Calculated properties

compound, symmetry, system, functional, average volume per atom [Å³/atom]
In6Al3GaP10, Pm, -4.5% biaxial strain in the (100) plane, DFT-r2SCAN, 22.1